Simulation summary

[PBEsol] Sr2Pt3Al4Ge (space group P-4m2), Sn_Ge center, 1 of 4 replaced: substitution energy E_sub = 0.21 eV
[r2SCAN] B6C (space group R-3m), Ge_C center, 1 of 8 replaced: substitution energy E_sub = 1.40 eV